First-principles data

PET-OMat-S (machine-learned potential) gives lithium zirconium nitride (P-3m1) (uniaxial strain ∥ [11-20]: +2%) an energy relative to the unstrained cell of 3.970 meV/atom and a uniaxial stress, positive in tension of 6.118 GPa.
optB88-vdW gives AlBN2 (R3m) (-0.8% (0001) biaxial strain) an energy relative to the unstrained cell of 1.891 meV/atom and a mean in-plane stress, positive in tension of -4.622 GPa.
PET-OMAD-S+D3(BJ) (machine-learned potential) gives ordered Ga0.5Al0.5N (R3m) (+1% [1-100] uniaxial strain, lateral dimensions fixed) an energy relative to the unstrained cell of 1.223 meV/atom and a uniaxial stress, positive in tension of 3.631 GPa.
GFN1-xTB (tight binding) predicts that fcc iridium (Fm-3m) (-3% (001) biaxial strain) has an energy relative to the unstrained cell of 35.67 meV/atom and a mean in-plane stress, positive in tension of -13.36 GPa.
PET-OMat-S (machine-learned potential) predicts that B2NAs (P-4m2) (+1% (001) biaxial strain) has an energy relative to the unstrained cell of 2.756 meV/atom and a mean in-plane stress, positive in tension of 4.535 GPa.
MACE-MPA-0 (machine-learned potential) gives AlSb (F-43m) (+5.4% shear strain between [001] and [110]) an energy relative to the unstrained cell of 8.774 meV/atom and a shear stress of 1.727 GPa.
GFN1-xTB (tight binding) gives Ga2AlAs3 (I-4m2) (+2.25% [100] uniaxial strain, lateral dimensions fixed) an energy relative to the unstrained cell of 3.411 meV/atom and a uniaxial stress, positive in tension of 2.028 GPa.
PET-OMAD-S (machine-learned potential) gives Sc2InN3 (I4/mmm) (uniaxial strain ∥ [001]: -2.4%) an energy relative to the unstrained cell of 5.950 meV/atom and a uniaxial stress, positive in tension of -7.011 GPa.
WC gives magnesium germanium nitride (P3m1) (biaxially strained by +1.6% in the (0001) plane, cell otherwise fixed) an energy relative to the unstrained cell of 5.763 meV/atom and a mean in-plane stress, positive in tension of 5.170 GPa.
PET-OMat-S (machine-learned potential) gives ordered Mg0.5Hg0.5S (P-4m2) (+1% (001) biaxial strain) an energy relative to the unstrained cell of 0.674 meV/atom and a mean in-plane stress, positive in tension of 0.419 GPa.
PET-OMAD-S (machine-learned potential) gives osbornite (titanium nitride) (uniaxial strain ∥ [111]: +2.4%) an energy relative to the unstrained cell of 5.695 meV/atom and a uniaxial stress, positive in tension of 7.942 GPa.
GGA-PBEsol predicts that zinc blende aluminum phosphide (F-43m) (+1% (001) biaxial strain) has an energy relative to the unstrained cell of 1.528 meV/atom and a mean in-plane stress, positive in tension of 1.217 GPa.
SevenNet-l3i5 (machine-learned potential) predicts that Ge3Si (P-4m2) (+4.5% uniaxial strain along [001], other dimensions held) has an energy relative to the unstrained cell of 14.78 meV/atom and a uniaxial stress, positive in tension of 4.485 GPa.
GGA-PBEsol gives HfSiC2 (R3m) (+0.5% (0001) biaxial strain) an energy relative to the unstrained cell of 0.556 meV/atom and a mean in-plane stress, positive in tension of 1.647 GPa.
PBEsol+D3 gives rutile ZnF2 (P42/mnm) (+3% biaxial strain in the (001) plane) an energy relative to the unstrained cell of 8.106 meV/atom and a mean in-plane stress, positive in tension of 4.238 GPa.
SevenNet-0 (machine-learned potential) predicts that rock-salt SrTe (Fm-3m) (+1.2% biaxial strain in the (110) plane) has an energy relative to the unstrained cell of 1.577 meV/atom and a mean in-plane stress, positive in tension of 0.545 GPa.
PET-MAD-S 1.6 (machine-learned potential) predicts that C15 SrIr2 (+3% (001) biaxial strain) has an energy relative to the unstrained cell of 18.09 meV/atom and a mean in-plane stress, positive in tension of 4.788 GPa.
PET-OMAD-S (machine-learned potential) predicts that α-tantalum (+1% (001) biaxial strain) has an energy relative to the unstrained cell of 1.211 meV/atom and a mean in-plane stress, positive in tension of 1.110 GPa.
rigid-ion Morse (force field) gives Li2O (Fm-3m) (-1% biaxial strain in the (001) plane) an energy relative to the unstrained cell of 0.887 meV/atom and a mean in-plane stress, positive in tension of -1.732 GPa.
MEAM (force field) predicts that α-aluminum (uniaxial strain ∥ [001]: -2%) has an energy relative to the unstrained cell of 1.519 meV/atom and a uniaxial stress, positive in tension of -1.479 GPa.
GGA-PBEsol gives ordered Mg0.5Cd0.5S (P-4m2) (+2% (001) biaxial strain) an energy relative to the unstrained cell of 2.524 meV/atom and a mean in-plane stress, positive in tension of 0.880 GPa.
CHGNet 0.3.0+D3(BJ) (machine-learned potential) predicts that BeTe (F-43m) (+1% uniaxial strain along [111], other dimensions held) has an energy relative to the unstrained cell of 1.473 meV/atom and a uniaxial stress, positive in tension of 1.672 GPa.
PET-OMAD-S (machine-learned potential) gives perovskite KTO (biaxially strained by -3.6% in the (001) plane, cell otherwise fixed) an energy relative to the unstrained cell of 58.67 meV/atom and a mean in-plane stress, positive in tension of -22.93 GPa.
MACE-MPA-0 (machine-learned potential) predicts that zinc blende ZnS (F-43m) (-2% (001) biaxial strain) has an energy relative to the unstrained cell of 4.012 meV/atom and a mean in-plane stress, positive in tension of -1.631 GPa.
PET-MAD-S 1.6 (machine-learned potential) predicts that cesium peroxide (Immm) (+2.4% (001) biaxial strain) has an energy relative to the unstrained cell of 4.881 meV/atom and a mean in-plane stress, positive in tension of 1.212 GPa.
r²SCAN gives zinc-blende GaSb (F-43m) (+2.25% uniaxial strain along [111]) an energy relative to the unstrained cell of 4.267 meV/atom and a uniaxial stress, positive in tension of 2.226 GPa.
PBE+D3(BJ) predicts that ordered In0.5Al0.5P0.5As0.5 (P3m1) (-0.75% (0001) biaxial strain) has an energy relative to the unstrained cell of 1.280 meV/atom and a mean in-plane stress, positive in tension of -1.142 GPa.
GGA-PBEsol gives NaInO2 (R-3m) (-2.25% uniaxial strain along [0001], other dimensions held) an energy relative to the unstrained cell of 3.310 meV/atom and a uniaxial stress, positive in tension of -3.446 GPa.
PBE+D4 gives CaCd2P2 (P-3m1) (+1.2% biaxial strain in the (0001) plane) an energy relative to the unstrained cell of 2.744 meV/atom and a mean in-plane stress, positive in tension of 1.614 GPa.
GGA-PBEsol predicts that rhombohedral aluminum carbide (R-3m) (uniaxial strain ∥ [0001]: +0.75%) has an energy relative to the unstrained cell of 0.683 meV/atom and a uniaxial stress, positive in tension of 2.654 GPa.
SevenNet-l3i5+D3(BJ) (machine-learned potential) predicts that 1T-SnSSe (biaxially strained by +3% in the (0001) plane, cell otherwise fixed) has an energy relative to the unstrained cell of 16.32 meV/atom and a mean in-plane stress, positive in tension of 3.226 GPa.
r²SCAN gives alpha-magnesium antimonide (uniaxial strain ∥ [11-20]: -1%) an energy relative to the unstrained cell of 0.450 meV/atom and a uniaxial stress, positive in tension of -0.559 GPa.